Calculated properties

Calculations on the gas-phase ion-pair formation e⁻ + BMe2(OSiMe3) → BMe2⁺ + OSiMe3⁻ + e⁻ with r2SCAN-D4//ωB97X-D3(BJ) (remark: not checked against measurements) yield a thermochemical threshold Eth(0 K) of 9.41 eV.
Calculations on the second activated complex formed as water breaks the Si–O bond of Si(OH)3-OSiH3 (a cluster mimicking SiO2) in an aqueous medium (no further explicit waters, etchant at 1 mol/L, associative path; at this point: Si-O breaks and H transfer) with B3LYP-D4/C-PCM yield a Si–O(leaving group) distance of 1.966 Å and an absolute value of the imaginary frequency of 1239 cm-1.
Calculations on an O atom (in C4H12HfO4; bonded to C and Hf, and to Si of the surface) of reacted Hf(OMe)4 (turned into C4H12FHfO4 (with F from the slab, on Si)) on β-Si3N4(0001) with 6.0 F and 6.0 NH per nm² (0.67 nm⁻² coverage) with HSE06 ΔSCF on r2SCAN+rVV10 geometries (remark: its lab check passed, but had no case like this; other products may be lower) yield an O 1s BE (vs. E_vac of the adsorbate-free surface, one-point calibration to experiment) of 538.27 eV.
With HSE06, we obtain for an O vacancy with 2 of its neighboring O swapped for 2 N, near the a-Al2O3/a-InGaZnO4 interface (d_int = 2.4 Å (in a-InGaZnO4, from interface #1)) (remark: one site in one model; the defect moves or rebonds away from this site) an integrated spin density in charge state +2 of 0.00 μB.
With r2SCAN ΔSCF on r2SCAN+rVV10 geometries, we obtain for a surface Ti atom (bonded to 7 Si, and to O of the adsorbate; 0.1 Å above the adsorbate-free surface's top heavy atom; one of 2 alike) beside intact adsorbed RuO4 on TiSi2(001) (Strukturbericht C54, clean surface) (0.64 nm⁻² coverage) (remark: its lab check passed, but had no case like this; the thin slab distorts; the surface is metastable, as it has a lower form; partly dissociated, with a bond stretched by over 18%; at best metastable, as a reacted form is lower; a bond of the surface opens) a Ti 2p3/2 relative binding energy (substrate line set to zero) of 0.81 eV, an initial-state Ti 2p3/2 chemical shift referenced to the substrate signal of 0.93 eV and a final-state (screening) contribution to the Ti 2p3/2 binding energy shift from the substrate line of -0.12 eV.
Calculations on an isolated pair of neutral P and As atoms (lowest electronic state found, head-on collision, by centre-of-mass energy) with scalar-relativistic PBE0 (remark: not checked against measurements) yield a minimum interatomic separation R_min in a collision at 1000 eV of 0.4986 Å and a minimum interatomic separation R_min in a collision at 3000 eV of 0.3286 Å.
With r2SCAN+rVV10, we obtain for Mo_6 on single-layer MoTe2 (lowest-energy structure found, unreacted with the surface) (remark: this method missed its lab check; an atom lies within the surface; includes the cost of raising sunken adatoms to the surface; rests on an intact structure that is metastable against reacting with the surface) a cluster binding energy per atom vs. separated adatoms on the surface (positive = bound) of 0.01 eV and an E_detach (one atom to an isolated adatom) of 1.14 eV.
Calculations on I2* on the Si-terminated hexagonal MoSi2(10-11) surface with rev-vdW-DF2 (remark: some starts fell apart, so it may be short-lived) yield a nearest surface Si distance from adsorbate I of 2.62 Å and an I–I bond length in the adsorbate of 2.96 Å.
Calculations on tetragonal (P42/nmc) HfO2 with Si on 9.38% of the cation sites (stress-free, one quasi-random Hf29Si3O64 cell) with r2SCAN+rVV10 (remark: not checked against measurements; the tetragonal cell is distorted, and is tetragonal only on average) yield an orientationally averaged ε∞ of 4.59.
With rev-vdW-DF2//r2SCAN+rVV10, we obtain for the etch step *IrCl2 + *Cl → IrCl3(g) (the Ir is an adatom, and takes Cl from the terrace) on Ir(111) bearing 1.0 terrace Cl per nm² (in-plane supercell area: 1.02 nm2) (remark: not checked against measurements; a lower path may exist; a structure isn't fully relaxed; other bonds change too) an activation energy referenced to the starting configuration of the path of 0.34 eV and a reverse activation barrier relative to the adsorbed products of 0.09 eV.
With r2SCAN, we obtain for an interstitial N2 molecule in amorphous In-Zn oxide (In:Zn = 1:3) (at a site beside a void where it rests at charge 0 as an N2 molecule, with N bonded to no metal, and N bonded to Zn at 2.26 Å, Fermi level at the conduction band minimum, against N2 gas) (remark: a learned potential made the glass; not checked against measurements; without dispersion; one site in one model; includes a lasting rearrangement of the glass) an E_f (q = 0) of 1.73 eV.
Calculations on a single Au adatom on hydroxylated α-Al2O3(0001), with 15.3 bridging OH per nm² (unreacted with the surface) with r2SCAN+rVV10 (remark: this method missed its lab check) yield an energy released on adsorbing a free atom from vacuum (positive if exothermic) of 1.02 eV.
With r2SCAN, we obtain for an In atom (bonded to 5 O at 2.05 to 2.24 Å) in low-density amorphous InGaZnO4 (5.24 g/cm³) (undefected host, quenched structure no. 8) (remark: such values missed their lab check, which had only other elements; a learned potential made the glass) a C_Q (e²qQ/h) of ¹¹⁵In of 141 MHz and an electric field gradient asymmetry parameter of 0.75.
Calculations on La on B's site in BN (F-43m) (neutral, 1e20 defects/cm³) with PBEsol (partly with r2SCAN force constants) + T-matrix and Boltzmann transport (remark: the same calculation in r2SCAN missed its lab check; from a small supercell, whose images affect the defect strongly) yield a mean phonon-defect scattering rate τ⁻¹ at 3 THz from the mass perturbation VM alone of 4.3 ns⁻¹, a mean phonon-defect scattering rate τ⁻¹ at 4 THz from the mass perturbation VM alone of 26 ns⁻¹, a mean phonon-defect scattering rate τ⁻¹ at 6 THz from the mass perturbation VM alone of 1000 ns⁻¹, a mean phonon-defect scattering rate τ⁻¹ at 8 THz from the mass perturbation VM alone of 170 ns⁻¹, a mean phonon-defect scattering rate τ⁻¹ at 12 THz from the mass perturbation VM alone of 60 ns⁻¹ and a mean phonon-defect scattering rate τ⁻¹ at 16 THz from the mass perturbation VM alone of 59 ns⁻¹.
With scalar-relativistic Hartree-Fock, we obtain for a neutral S atom interacting with a neutral In atom in vacuum (lowest potential curve found, separated-atom asymptote set to zero) (remark: not checked against measurements; the basis may hold a barely bound electron too tightly) an interatomic potential at 0.45 Å of 1946.2 eV.
With HSE06, we obtain for a manganese substitutional in diamond cubic Si (Fd-3m, cubic) (charge -1, spin 2, about Cs symmetry, nucleus: Si with 4 Si at 2.32 to 2.36 Å, 3.92 Å from the atom with the most spin, mean of 2 alike) (remark: may be spin-contaminated; the isotropic part lacks core polarization) a smallest-magnitude principal value of the ²⁹Si hyperfine tensor of -4.33 MHz, a ²⁹Si hyperfine parameter A2 (principal values ordered by magnitude) of -4.43 MHz and a ²⁹Si HF tensor principal value Aii (largest in magnitude) of -6.10 MHz.
With r2SCAN, we obtain for an In atom (bonded to 6 O; 3.71 Å from the defect) at an O vacancy holding one H (charge +1; as H on metal; the missing O was bonded to 3 In and 1 Ga; nearest metals In at 2.0 Å, In at 2.2 Å, In at 2.3 Å, Ga at 2.9 Å and In at 3.7 Å) in amorphous indium gallium oxide with an atomic In:Ga ratio of 3:1 (remark: such values missed their lab check, which had only other elements; a learned potential made the glass) a C_Q (e²qQ/h) of ¹¹⁵In of 97 MHz and an electric field gradient asymmetry parameter of 0.50.
Calculations on gaseous BH(NMe2) (name: (dimethylamido)hydridoboron) with ωB97M-V//ωB97X-D3(BJ) (remark: not checked against measurements) yield an ionization energy without geometry relaxation of 7.43 eV and an ionization energy (adiabatic) of 6.24 eV.
With DD-r2SCAN, we obtain for substitutional magnesium on the silicon site in 4H-SiC (quasi-cubic Si site, spin moment 3 μB in charge state +1 and 2 μB in charge state 0) (remark: from an extrapolated curve; such barriers missed their lab check, and real ones can be far lower) a classical hole trapping barrier from configuration-coordinate potential energy curves, defect charge 0 before capture of 0.02 eV.
Calculations on a beryllium–hydrogen defect pair (Be_Ga–H_i) in beta-Ga2O3 (Ga site with CN = 4, q = 0, Cs defect geometry) with RPBE at r2SCAN's lattice yield a bond length r(H–O) in the defect centre of 0.975 Å, a H···A distance (A = nearest acceptor faced by the defect H, here O) of 2.181 Å and an interatomic distance d_Be–O from the defect Be, averaged over 2 adjacent O atoms of 1.606 Å.
With PBEsol ΔSCF on r2SCAN+rVV10 geometries, we obtain for an F atom (bonded to Zr of the surface) of reacted hexafluorobutadiene (split into C4F4 (on O and Zr) and 2 × F (on Zr)) on pristine monoclinic ZrO2(-111) (0.75 nm⁻² coverage) (remark: its lab check passed, but had no case like this; other products may be lower) a F 1s BE (vs. E_vac of the adsorbate-free surface, one-point calibration to experiment) of 688.85 eV.
With scalar-relativistic r2SCAN, we obtain for a neutral N atom interacting with a neutral I atom in vacuum (lowest-lying state found, rV(r)/(Z_1Z_2) in atomic units) (remark: not checked against measurements) an interatomic screening function at 0.2 Å separation of 0.260, an interatomic screening function at 0.25 Å separation of 0.201, an interatomic screening function at 0.3 Å separation of 0.158, an interatomic screening function at 0.35 Å separation of 0.129, an interatomic screening function at 0.4 Å separation of 0.107 and an interatomic screening function at 0.45 Å separation of 0.0884.
Calculations on the removal of one surface atom as H2O(g) on initially bare monoclinic HfO2(-111), after adsorbing 1.5 HF per nm² (1.31 nm² cell) with HSE06//r2SCAN+rVV10 (remark: not checked against measurements; an upper bound) yield an E_rem, lowest value among the sites found, any ligands sourced from the surface of 2.12 eV.
Calculations on an O atom (bonded to 3 In and 1 Zn; 3.42 Å from the defect) at an O vacancy holding one H (charge +1; as H on metal; the missing O was bonded to 4 In; nearest metals In at 2.0 Å, In at 2.3 Å, In at 2.5 Å, In at 2.7 Å and In at 3.6 Å) in amorphous In-Ga-Zn oxide (In:Ga:Zn = 2:1:1) with r2SCAN (remark: not checked against measurements; a learned potential made the glass; without the cell's charged background, about 0.2 eV higher per unit of positive charge; with the core hole its sign may differ) yield an initial-state contribution to the O 1s binding energy shift from the average over O atoms in the defect-free film of 0.15 eV and an initial-state O 1s core-level binding energy shift relative to the same atom in the defect-free structure of 0.33 eV.